First-principles data

Task: estimate the HSE06 with spin–orbit coupling result for hole carriers in rhombohedral CdInPSe (space group R3m).
Answer: thermopower at 600 K for a doping level of 1e+18 cm⁻³ 594 uV/K, thermopower at 600 K for a doping level of 1e+19 cm⁻³ 398 uV/K, thermopower at 600 K for a doping level of 1e+20 cm⁻³ 220 uV/K and thermopower at 600 K for a doping level of 1e+21 cm⁻³ 92 uV/K

Q: What does r2SCAN with spin–orbit coupling give for hole carriers in rhombohedral LaAg3Se3 (space group R-3)?
A: The thermopower at 600 K for a doping level of 1e+18 cm⁻³ is 603 uV/K, the thermopower at 600 K for a doping level of 1e+19 cm⁻³ is 409 uV/K, the thermopower at 600 K for a doping level of 1e+20 cm⁻³ is 240 uV/K and the thermopower at 600 K for a doping level of 1e+21 cm⁻³ is 115 uV/K.

Q: What does HSE06 with spin–orbit coupling give for holes in NaGaH3BP2O10 (space group C2/c) (remark: The holes are so heavy that they may hop rather than move in bands, which the calculation assumes)?
A: The thermopower at 600 K for a doping level of 1e+18 cm⁻³ is 850 uV/K, the thermopower at 600 K for a doping level of 1e+19 cm⁻³ is 652 uV/K, the thermopower at 600 K for a doping level of 1e+20 cm⁻³ is 454 uV/K and the thermopower at 600 K for a doping level of 1e+21 cm⁻³ is 257 uV/K.

Q: What does r2SCAN with spin–orbit coupling give for holes in AgCuInGaTe4 (space group I-4) (remark: The undoped crystal's own electrons and holes change the coefficient by 10 μV/K or more up to 10¹⁸ per cm³ at 600 K and up to 10¹⁹ at 900 K, and the second set's often at heavier doping and lower temperature too. Those values, of which some even have their sign reversed, hang on the gap, and on giving electrons and holes the same relaxation time. r2SCAN usually makes a gap too narrow. HSE06 gives these bands a gap of 0.90 eV)?
A: The thermopower at 600 K for a doping level of 1e+18 cm⁻³ is 466 uV/K, the thermopower at 600 K for a doping level of 1e+19 cm⁻³ is 344 uV/K, the thermopower at 600 K for a doping level of 1e+20 cm⁻³ is 169 uV/K and the thermopower at 600 K for a doping level of 1e+21 cm⁻³ is 65 uV/K.

Task: estimate the r2SCAN with spin–orbit coupling result for hole carriers in monoclinic Na2BeB2O5 (space group C2/c) (remark: The holes are so heavy that they may hop rather than move in bands, which the calculation assumes).
Answer: thermopower at 600 K for a doping level of 1e+18 cm⁻³ 849 uV/K, thermopower at 600 K for a doping level of 1e+19 cm⁻³ 650 uV/K, thermopower at 600 K for a doping level of 1e+20 cm⁻³ 452 uV/K and thermopower at 600 K for a doping level of 1e+21 cm⁻³ 254 uV/K

Task: estimate the HSE06 with spin–orbit coupling result for hole carriers in tetragonal AgMg2GaTe4 (space group I-42m).
Answer: thermopower at 600 K for a doping level of 1e+18 cm⁻³ 592 uV/K, thermopower at 600 K for a doping level of 1e+19 cm⁻³ 396 uV/K, thermopower at 600 K for a doping level of 1e+20 cm⁻³ 213 uV/K and thermopower at 600 K for a doping level of 1e+21 cm⁻³ 76 uV/K

Task: estimate the r2SCAN with spin–orbit coupling result for electron carriers in tetragonal NiPd3S4 (space group P42/m) (remark: The undoped crystal's own electrons and holes change the coefficient by 10 μV/K or more up to 10¹⁸ per cm³ at 300 K, up to 10¹⁹ at 600 K and up to 10²⁰ at 900 K, and the second set's often at heavier doping and lower temperature too. Those values hang on the gap, and on giving electrons and holes the same relaxation time. r2SCAN usually makes a gap too narrow. HSE06 gives these bands a gap of 1.06 eV).
Answer: thermopower at 600 K for a doping level of 1e+18 cm⁻³ -216 uV/K, thermopower at 600 K for a doping level of 1e+19 cm⁻³ -235 uV/K, thermopower at 600 K for a doping level of 1e+20 cm⁻³ -151 uV/K and thermopower at 600 K for a doping level of 1e+21 cm⁻³ -74 uV/K

Q: What does r2SCAN with spin–orbit coupling give for electron carriers in monoclinic ordered Hg0.5Zn0.5S (space group Cm)?
A: The thermopower at 600 K for a doping level of 1e+18 cm⁻³ is -317 uV/K, the thermopower at 600 K for a doping level of 1e+19 cm⁻³ is -143 uV/K and the thermopower at 600 K for a doping level of 1e+20 cm⁻³ is -47 uV/K.

Task: estimate the HSE06 with spin–orbit coupling result for hole carriers in orthorhombic YPS (space group Pnma).
Answer: thermopower at 600 K for a doping level of 1e+18 cm⁻³ 667 uV/K, thermopower at 600 K for a doping level of 1e+19 cm⁻³ 474 uV/K, thermopower at 600 K for a doping level of 1e+20 cm⁻³ 280 uV/K and thermopower at 600 K for a doping level of 1e+21 cm⁻³ 117 uV/K

Task: estimate the r2SCAN with spin–orbit coupling result for electron carriers in tetragonal Mg2TiIr5B2 (space group P4/mbm) (remark: The undoped crystal's own electrons and holes change the coefficient by 10 μV/K or more up to 10²¹ per cm³ at 300 K, up to 10²¹ at 600 K and up to 10²¹ at 900 K, and the second set's often at heavier doping and lower temperature too. Those values, of which some even have their sign reversed, hang on the overlap, and on giving electrons and holes the same relaxation time. r2SCAN can close a real gap).
Answer: thermopower at 600 K for a doping level of 1e+18 cm⁻³ 11 uV/K, thermopower at 600 K for a doping level of 1e+19 cm⁻³ 11 uV/K, thermopower at 600 K for a doping level of 1e+20 cm⁻³ 11 uV/K and thermopower at 600 K for a doping level of 1e+21 cm⁻³ 10 uV/K

Task: estimate the HSE06 with spin–orbit coupling result for hole carriers in cubic BaPtAs.
Answer: thermopower at 600 K for a doping level of 1e+18 cm⁻³ 13 uV/K, thermopower at 600 K for a doping level of 1e+19 cm⁻³ 13 uV/K, thermopower at 600 K for a doping level of 1e+20 cm⁻³ 17 uV/K and thermopower at 600 K for a doping level of 1e+21 cm⁻³ 28 uV/K

Q: What does HSE06 with spin–orbit coupling give for electron carriers in monoclinic strontium phosphinate (space group C2/c)?
A: The thermopower at 600 K for a doping level of 1e+18 cm⁻³ is -723 uV/K, the thermopower at 600 K for a doping level of 1e+19 cm⁻³ is -525 uV/K, the thermopower at 600 K for a doping level of 1e+20 cm⁻³ is -329 uV/K and the thermopower at 600 K for a doping level of 1e+21 cm⁻³ is -148 uV/K.

Q: What does HSE06 with spin–orbit coupling give for hole carriers in triclinic lithium diarsenate (space group P-1) (remark: The holes are so heavy that they may hop rather than move in bands, which the calculation assumes)?
A: The thermopower at 600 K for a doping level of 1e+18 cm⁻³ is 782 uV/K, the thermopower at 600 K for a doping level of 1e+19 cm⁻³ is 583 uV/K, the thermopower at 600 K for a doping level of 1e+20 cm⁻³ is 385 uV/K and the thermopower at 600 K for a doping level of 1e+21 cm⁻³ is 187 uV/K.

Q: What does r2SCAN+U with spin–orbit coupling give for electrons in 2H-AgCoO2 (space group P63/mmc)?
A: The thermopower at 600 K for a doping level of 1e+18 cm⁻³ is -692 uV/K, the thermopower at 600 K for a doping level of 1e+19 cm⁻³ is -494 uV/K, the thermopower at 600 K for a doping level of 1e+20 cm⁻³ is -298 uV/K and the thermopower at 600 K for a doping level of 1e+21 cm⁻³ is -127 uV/K.

Task: estimate the HSE result for electron carriers in A-type dysprosium sesquioxide.
Answer: thermopower at 600 K for a doping level of 1e+18 cm⁻³ -626 uV/K, thermopower at 600 K for a doping level of 1e+19 cm⁻³ -429 uV/K, thermopower at 600 K for a doping level of 1e+20 cm⁻³ -242 uV/K and thermopower at 600 K for a doping level of 1e+21 cm⁻³ -125 uV/K

Q: What does r2SCAN with spin–orbit coupling give for electron carriers in orthorhombic Ba2SrSnO (space group Imma) (remark: The undoped crystal's own electrons and holes change the coefficient by 10 μV/K or more up to 10¹⁹ per cm³ at 300 K, up to 10²⁰ at 600 K and up to 10²⁰ at 900 K, and the second set's often at heavier doping and lower temperature too. Those values, of which some even have their sign reversed, hang on the overlap, and on giving electrons and holes the same relaxation time. r2SCAN can close a real gap. HSE06 gives these bands no gap)?
A: The thermopower at 600 K for a doping level of 1e+18 cm⁻³ is 3 uV/K, the thermopower at 600 K for a doping level of 1e+19 cm⁻³ is -23 uV/K, the thermopower at 600 K for a doping level of 1e+20 cm⁻³ is -100 uV/K and the thermopower at 600 K for a doping level of 1e+21 cm⁻³ is -69 uV/K.